Calculated properties

Compound, Symmetry, Case, Method, Result
Pb3SO6, "P2_1/m, #11", "free-standing 2D crystal, layer count 2", rev-vdW-DF2, EA 3.85 eV
HfNi2Si2, "I4/mmm, #139", "(100) face, film thickness 7.5 Å", PBE, DOS within ~0.2 eV of EF 0.842 states/eV per atom